| Crystal | Space group | Functional | ΔH_mix relative to Al2S2Se (I41md) and Al2S2Te (I41md) [meV per atom] |
|---|---|---|---|
| Al4S4TeSe | Imm2 | revM06 | 1.599 |